Computed values

MgLa2GeO6 (R-3); DD-r²SCANH; calculated band gap Eg: 6.9 eV